{"compound": "Σ5 (001) twist grain boundary in bcc Ta", "method": "GGA-PBEsol", "remark": "not checked against measurements; the cut leaves faces that lie above the crystal's plain ones", "ideal work of separation [J/m²]": 4.89}
{"compound": "gaseous PMe2Ph", "system": "name: dimethyl(phenyl)phosphine", "method": "ωB97M-V without VV10//ωB97X-D3(BJ)", "remark": "not checked against measurements", "mean static electronic polarizability volume α′ [Å3]": 18.5}
{"compound": "gaseous GeMe3Cl⁺", "system": "doublet, cation of: chlorotrimethylgermane", "method": "ωB97X-D3(BJ)", "Ge partial atomic charge (Hirshfeld) [e]": 0.54, "least positive Hirshfeld charge on one methyl ligand [e]": 0.09, "most positive net charge on a single CH3 ligand from Hirshfeld population analysis [e]": 0.31, "Cl partial atomic charge (Hirshfeld) [e]": -0.03, "Hirshfeld spin density on Ge": 0.16, "Hirshfeld spin population per methyl ligand (minimum value)": 0.05}
{"compound": "gaseous RhCl", "system": "name: rhodium monochloride", "method": "B2GP-PLYP-D3(BJ)//ωB97X-D3(BJ)", "remark": "the singlet is spin-contaminated, so the true gap is probably about twice this", "electronic energy difference (singlet minus triplet) [eV]": 0.33}
{"compound": "Si-Br scission by HF2⁻ (aq., Si(SiH3)3-Br cluster for post-halogen-etch Si)", "system": "3 additional explicit H₂O, etchant at 1 mol L⁻¹, associative reaction path", "method": "PBE0-D3(BJ)/SMD//B3LYP-D4", "remark": "this method missed its lab check", "ΔG(INT) vs. separated reactants (adduct, 25 °C) [kJ/mol]": -11.5, "Gibbs free energy of the product complex relative to the separated reactants at 25 °C [kJ/mol]": -25.0}
{"compound": "rhodium silicide (RhSi)", "space_group": "Pnma", "system": "C on the Si site", "method": "PBEsol + defect scattering theory", "remark": "not checked against measurements; only the initial slope, as a whole at.% may add far less", "direction-averaged residual resistivity per atomic percent in the dilute limit [μΩ cm per at.%]": 66.7}
{"compound": "an isolated pair of neutral Ti and Lu atoms", "system": "lowest electronic state found, relative to the separate atoms", "method": "scalar-relativistic ωB97M-V", "remark": "not checked against measurements", "potential energy of interaction with the atoms 0.3 Å apart [eV]": 8798.0, "potential energy of interaction with the atoms 0.35 Å apart [eV]": 5853.9, "potential energy of interaction with the atoms 0.4 Å apart [eV]": 3991.3, "potential energy of interaction with the atoms 0.45 Å apart [eV]": 2768.7, "potential energy of interaction with the atoms 0.5 Å apart [eV]": 1969.0, "potential energy of interaction with the atoms 0.6 Å apart [eV]": 1068.0}
{"compound": "a-InGaZnO (In:Ga:Zn = 1:1:2)", "system": "Zn atom (bonded to 4 O; 3.84 Å from the defect) at interstitial H (charge -1; as H on metal; nearest metals Zn at 1.5 Å, In at 2.0 Å, In at 3.3 Å, Zn at 3.6 Å and In at 3.7 Å)", "method": "r²SCAN", "remark": "such values missed their lab check; a learned potential made the glass; usually not the lowest form at this charge; includes a lasting rearrangement of the glass", "⁶⁷Zn quadrupole coupling constant (C_Q) [MHz]": 19.2, "electric-field-gradient (EFG) asymmetry η": 0.54}
{"compound": "transition structure for W(SiH3)(OH)Cl4 formation by gas-phase addition of SiH4 to WOCl4", "system": "singlet pathway", "method": "ωB97X-D3(BJ)", "H-Si distance (breaking bond) [Å]": 1.89, "MBO(H–Si) for the breaking bond": 0.28, "d(W–Si) of the forming bond [Å]": 2.72, "Mayer bond order (MBO) of the W–Si bond being formed": 0.66, "d(H–O) of the forming bond [Å]": 1.26, "Mayer bond order (MBO) of the H–O bond being formed": 0.40}
{"compound": "gaseous OsF", "system": "name: osmium monofluoride", "method": "B2GP-PLYP-D3(BJ)//ωB97X-D3(BJ)", "remark": "not checked against measurements; includes a large, rough spin-orbit shift", "vertical IE [eV]": 8.91, "IP_ad [eV]": 8.90, "electron affinity (vertical) [eV]": 1.40, "adiabatic electron affinity (AEA) [eV]": 1.64}
{"compound": "a-InGaZnO (In:Ga:Zn = 5:1:6)", "system": "In atom (with a share of the trapped electrons; neighbours O at 2.14, 2.17 and 2.18 Å; nearest metal In at 3.07 Å; 1.49 Å from the defect) at an O vacancy (charge 0; the missing O was bonded to 4 In; nearest metals In at 1.5 Å, In at 2.1 Å, In at 2.2 Å, In at 2.6 Å and Zn at 3.7 Å)", "method": "r²SCAN ΔSCF", "remark": "not checked against measurements; a learned potential made the glass", "In 3d core-level binding energy shift relative to the In average in the defect-free film [eV]": -0.35}
{"compound": "orthorhombic Hf0.5Zr0.5O2(100) on amorphous SiO2", "system": "Hf atom (bonded to 7 O at 2.09 to 2.21 Å and 1 H at 2.46 Å; bonded to the added H; 4.0 Å into the orthorhombic Hf0.5Zr0.5O2 from the interface) at interstitial H (charge -1; 3.4 Å into the orthorhombic Hf0.5Zr0.5O2 from the interface) in a stack", "method": "PBEsol ΔSCF on HSE06 geometries", "remark": "atoms' shifts narrowly missed their lab check; one small model of the interface; the alloy is an ordered stand-in; the frozen core made Hf's shifts 21% too large in test molecules", "Hf 4f core-level shift relative to the same atom in the defect-free structure [eV]": -0.22, "Hf 4f chemical shift due to initial-state effects, relative to the same atom in the defect-free system [eV]": -0.17, "contribution of final-state screening to the hafnium 4f XPS shift compared with the same atom without the defect [eV]": -0.05}
{"compound": "gaseous Ge(SH)", "system": "name: (sulfanyl)germanium", "method": "ωB97M-V//ωB97X-D3(BJ)", "Ge(4p) character of the hole left by vertical ionisation [%]": 91, "r_rms of the orbital vacated on vertical ionisation [Å]": 1.7}
{"compound": "gas-phase dissociative electron attachment e⁻ + GeH2(OMe)2 → GeH2(OMe) + OCH3⁻", "method": "ωB97M-V//ωB97X-D3(BJ)", "remark": "not checked against measurements", "thermochemical threshold at 0 K [eV]": 2.35}
{"compound": "third intermediate in the aqueous cleavage of the Zr-O bond of ZrF3-OZr(OH)3 (a cluster model of ZrO2) by HF2⁻", "system": "3 further explicit waters, etchant at 1 mol/L, a path on which the metal first binds the new group; at this point: with the bond whole and a new group other than water on the metal", "method": "ωB97M-V/SMD//B3LYP-D4", "Wiberg bond index of the Zr–O bond to the leaving group": 0.46, "IAO charge on the central Zr atom [e]": 1.88, "IAO atomic charge on the departing O atom [e]": -0.83}
{"compound": "hydrogenated amorphous silicon carbonitride (SiCN:H) with 21% H (modelled as Si46N32C26H28)", "system": "one H2O molecule, at one cell's bottleneck, in a ring of 11 Si, 5 C and 6 N atoms, centred 1.71 Å from the nearest atom of the undisturbed glass, closest contact H to H 1.60 Å", "method": "transition-state theory on r²SCAN+rVV10", "remark": "not checked against measurements; the glass is a bond-switching model; may hold only below about 10^1 Pa; for the intact gas, which may also react with the glass; uncertain by an order of magnitude or more; a real film may be far more permeable", "decadic logarithm of the gas permeability coefficient in mol·m⁻¹·s⁻¹·Pa⁻¹ for that cell at infinite dilution and 25 °C": -16.0}
{"compound": "HfO2 with the monoclinic P21/c structure and 3.12% cationic substitution by Sn", "system": "0 GPa, Hf31SnO64 quasirandom supercell, single configuration", "method": "r²SCAN+rVV10", "remark": "not checked against measurements", "energy relative to the polar orthorhombic Pca2_1 phase [meV per formula unit]": -41.9}
{"compound": "a free-standing (111) film of 5 cation layers cut from cubic (Fm-3m) ZrO2", "system": "with 2 H2O taken up on each face per 45 Å² cell", "method": "one-shot HSE06 on r²SCAN+rVV10 orbitals and geometries", "remark": "not checked against measurements", "relative energy of the parent bulk polymorph, referenced to bulk monoclinic P21/c [meV per cation]": 174.4}
{"compound": "isolated Ar⁰–Zr⁰ atom pair", "system": "most stable electronic state found, E = 0 for the dissociated atoms", "method": "scalar-relativistic Hartree-Fock", "remark": "not checked against measurements", "potential energy of interaction with the atoms 2 Å apart [eV]": 4.309, "potential energy of interaction with the atoms 2.2 Å apart [eV]": 2.140, "potential energy of interaction with the atoms 2.4 Å apart [eV]": 1.092, "potential energy of interaction with the atoms 2.6 Å apart [eV]": 0.597, "potential energy of interaction with the atoms 2.8 Å apart [eV]": 0.360, "potential energy of interaction with the atoms 3 Å apart [eV]": 0.240}
{"compound": "solid Ni(C10H20N3S2)2 (C10H20N3S2 has SMILES CCN(CC)C(=S)N=C([S-])N(CC)CC)", "system": "2 formula units per primitive cell of the P-1 molecular crystal", "method": "PBE0-D4//rev-vdW-DF2", "remark": "the same calculation in rev-vdW-DF2 missed its lab check on differences between like compounds; melting and decomposition are ignored; this method overstates metal-organics' vapor pressures, on average over tenfold; a very soft mode may overstate the entropy and pressure", "log₁₀(P_sat/Pa) at 25 °C": -12.3, "log₁₀(P_sat/Pa) at 275 °C": 3.0, "log₁₀(P_sat/Pa) at 325 °C": 4.5, "log₁₀(P_sat/Pa) at 375 °C": 5.7, "temperature for a sublimation pressure of 1 Torr [K]": 524}
{"compound": "C", "space_group": "Fd-3m", "system": "N on C's site next to a vacancy of C, charge -2, spin 1/2, about Cs symmetry, nucleus: C with 3 C at 1.48 to 1.51 Å, with the most spin, mean of 2 alike", "method": "HSE", "A_iso(¹³C) [MHz]": 227, "¹³C anisotropic hyperfine parameter b (A∥ = a + 2b) [MHz]": 41.6, "N↑ − N↓ in the atom's Voronoi cell [electrons]": 0.392, "s-orbital spin population in the atom's PAW sphere [electrons]": 0.038, "integrated p spin density inside the atomic PAW sphere [electrons]": 0.232}
{"compound": "monoclinic (P21/c) Hf0.5Zr0.5O2 with Al on 3.12% of cation sites and F on 1.56% of anion sites", "system": "0 GPa, Zr16Hf15AlO63F quasirandom supercell, single configuration", "method": "r²SCAN+rVV10", "calculated density [g/cm^3]": 7.786, "effective polar phonon frequency ω_eff [cm⁻¹]": 349}
{"compound": "hydrogenated amorphous silicon-carbon alloy (a-SiC:H) with 42 at.% H (model composition Si40C44H60)", "system": "reaction Si-H + H2O → Si-OH + H2 of one molecule with one Si-H bond, single site chosen for low TS energy, bond length: 1.49 Å, attacked Si coordination: H 1.49 Å, C 1.86 Å, C 1.90 Å, C 1.92 Å, leaving H coordination: 1 Si", "method": "r²SCAN+rVV10", "remark": "the glass is a bond-switching model", "ZPE(pre-reaction complex) − ZPE(free molecule) − ZPE(empty glass) [eV]": 0.05, "zero-point vibrational energy (ZPVE) correction to the saddle-point energy relative to the free molecule and the gas-free glass [eV]": -0.04, "reaction zero-point correction ΔZPE (vs. free gas and empty glass, by-product outgassed) [eV]": -0.16}
{"compound": "aluminum arsenide (AlAs)", "system": "H on the As site, charge state +2, off-center H, free-carrier scattering neglected, defect concentration 1×10²⁰ cm⁻³", "method": "HSE06 (partly with r²SCAN force constants) + T-matrix and Boltzmann transport", "remark": "the same calculation in r2SCAN missed its lab check on dopants that give free carriers; the defect's scattering is probably a little low", "mean phonon-defect scattering rate τ⁻¹ at 0.5 THz from the force-constant perturbation VK alone [ns⁻¹]": 0.095, "mean phonon-defect scattering rate τ⁻¹ at 1 THz from the force-constant perturbation VK alone [ns⁻¹]": 2.0, "mean phonon-defect scattering rate τ⁻¹ at 1.5 THz from the force-constant perturbation VK alone [ns⁻¹]": 24, "mean phonon-defect scattering rate τ⁻¹ at 2 THz from the force-constant perturbation VK alone [ns⁻¹]": 170, "mean phonon-defect scattering rate τ⁻¹ at 3 THz from the force-constant perturbation VK alone [ns⁻¹]": 96, "mean phonon-defect scattering rate τ⁻¹ at 4 THz from the force-constant perturbation VK alone [ns⁻¹]": 97}
{"compound": "oxygen vacancy complexed with nitrogen in the vicinity of the interface of amorphous Al2O3 with bixbyite-type In2O3(001)", "system": "1.9 Å into the a-Al2O3 from interface 1", "method": "HSE", "remark": "one site in one model; this method missed its lab check", "isotropic 14N hyperfine parameter at the most spin-polarized atom in charge state 0 [MHz]": 24.2}
{"compound": "monoclinic (P21/c) HfO2 with Si on 6.25% of the cation sites", "system": "clamped to the polar phase's (001) plane at -1% biaxial strain, in its own lowest orientation, one quasi-random Hf30Si2O64 cell", "method": "r²SCAN", "remark": "not checked against measurements; the monoclinic phase is strongly distorted", "shortest axis of the pseudocubic unit cell [Å]": 4.947, "length of the middle pseudocubic axis [Å]": 5.245, "max(apc, bpc, cpc) [Å]": 5.383}
{"compound": "Ti(0001) at zero adsorbate coverage", "system": "etch step HBr(g) → Br (on 3 Ti) + H (on 3 Ti) (HBr breaking its H-Br bond), in-plane supercell area: 1.19 nm2", "method": "r²SCAN+rVV10", "remark": "not checked against measurements; no saddle was found; r2SCAN+rVV10's magnetism here may be an artefact", "transition-state energy relative to the initial state of the path [eV]": 0.00}
{"compound": "ordered In0.125Al0.875N", "space_group": "Cm", "system": "interstitial As atom, ordered alloy", "method": "HSE", "remark": "a lower state may be missing; the host's gap may be too narrow; this method missed its lab check", "ε(3+/1+) − Ev [eV]": 1.58, "Ec − ε(3+/1+) [eV]": 2.97, "ε(1+/0) − Ev [eV]": 2.09, "Ec − ε(1+/0) [eV]": 2.46}
{"compound": "gaseous SnMeCl", "system": "name: chloro(methyl)tin", "method": "binary-encounter-Bethe (BEB) theory on Hartree-Fock orbitals with an ωB97M-V threshold", "remark": "not checked against measurements", "electron collisional ionisation rate coefficient in a Maxwellian plasma with kT_e = 2 eV [m³/s]": 4.7e-16, "electron collisional ionisation rate coefficient in a Maxwellian plasma with kT_e = 3 eV [m³/s]": 3.3e-15, "electron collisional ionisation rate coefficient in a Maxwellian plasma with kT_e = 5 eV [m³/s]": 1.9e-14, "electron collisional ionisation rate coefficient in a Maxwellian plasma with kT_e = 10 eV [m³/s]": 8.6e-14}
{"compound": "gas-phase reaction WO2F → WOF + O", "method": "PBE0-D3(BJ)", "remark": "not checked against measurements", "enthalpy change for the reaction at 298 K [kJ/mol]": 665.8, "entropy change on reaction at a temperature of 298 K and a pressure of 1 bar [J/(mol K)]": 141}
{"compound": "zinc-blende SiGe", "space_group": "F-43m", "system": "Co on Si's site, an ordered alloy, net spin 1 μB at charge 0 and 2 μB at charge -1", "method": "r²SCAN", "remark": "may be a broken-symmetry spin state; this method missed its lab check", "ε(0/1−) − Ev [eV]": 0.30, "Ec − ε(0/1−) [eV]": 0.47}
{"compound": "a-InGaZnO (In:Ga:Zn = 2:2:1)", "system": "Zn atom (bonded to 5 O; 3.36 Å from the defect) at interstitial H (charge -1; as H on metal; nearest metals In at 1.7 Å, Ga at 2.5 Å, Ga at 2.6 Å, Ga at 3.3 Å and Ga at 3.3 Å)", "method": "LAK on r²SCAN geometries", "remark": "such values missed their lab check; a learned potential made the glass; the structure isn't a minimum in HSE06; usually not the lowest form at this charge", "⁶⁷Zn quadrupole coupling constant (C_Q) [MHz]": 9.1}